Calculated properties

Experiment gives AgCl (Fm-3m) an electron affinity of 3 eV. Within hybrid DFT (HSE06), the (11-20) AgCl surface in R3m (6.3 Å thick) is found to have an E_vac − E_CBM of 4.3 eV.

The (11-20) surface of CaAl2Si2-type BaMg2As2 in P-3m1 (11.2 Å film) was studied in HSE12s+SOC, where its E_vac − E_CBM equals 2.7 eV.

the (110) Pd3Zn2O8 surface in C2/m (10.0 Å thick) was studied in r2SCAN+rVV10, where its E_vac − E_CBM equals 6.4 eV.

the (010) Mg2Zn2S3Te surface in Cm (10.0 Å thick) was studied in hybrid DFT (HSE06), where its E_vac − E_CBM equals 3.0 eV.

the (010) RbSnCl3 surface in Amm2 (11.4 Å thick) was studied in hybrid DFT (HSE06) (remark: doubtful: the cells may differ in a second way, such as a distortion that only some of them made, so their differences needn't come from the stated change), where its E_vac − E_CBM equals 2.7 eV.

the (11-20) Cd3HgS2Se2 surface in R3m (8.4 Å thick) was studied in HSE12, where its E_vac − E_CBM equals 4.1 eV.

A two-dimensional crystal of Sb6S4Se2Te3 was studied in hybrid DFT (HSE06) (remark: doubtful), where its E_vac − E_CBM equals 4.2 eV.

Within hybrid DFT (HSE06), the (10-10) SnSiGe2 surface in P-3m1 (H-passivated thin film, t = 7.1 Å) is found to have an E_vac − E_CBM of 3.6 eV.

the (001) BaCu2Se2 surface in Pnma (10.6 Å thick) was studied in HISS, where its E_vac − E_CBM equals 1.9 eV.

A two-dimensional crystal of La2SeF2Cl2 in R-3m (2L) was studied in r2SCAN+rVV10, where its E_vac − E_CBM equals 3.9 eV.

the (110) AgHS surface in Ama2 (8.6 Å thick) was studied in DFT-PBEsol, where its E_vac − E_CBM equals 3.7 eV.

Within r2SCAN+D3(BJ), a two-dimensional crystal of SbGaSe2Te in Pm (2L) (remark: doubtful) is found to have an E_vac − E_CBM of 5.4 eV.